First-principles data

Crystal & Symmetry & Theory & Density of states within about 0.2 eV of the Fermi level [states/eV per atom] & Mean Fermi velocity [10⁵ m/s] \\
\hline
CuSnO$_{2}$ & P4mm & r2SCAN+D3(BJ) & 0.369 & 3.847 \\